Q: What does HISS give for a complex of added bromine and a trivalent silicon center (back-bonded to three O) near the interface in SiO2-covered polar-face 4H-SiC (in a-SiO2 4.6 Å from interface 1, the Si-face 4H-SiC(0001)/a-SiO2 interface) (remark: one site in one model; the site was built around H, so may be tight; a lower structure may be missing; not checked against measurements)?
A: The energy change on passivation with the atomic chemical potential set by Br2 molecules and the Fermi level at the center of the 4H-SiC bandgap (negative if energy is released) is -2.22 eV and the passivation energy E_pass (HBr in, 1/2 H2 out, negative = exothermic) at midgap Fermi level of 4H-SiC is -1.65 eV.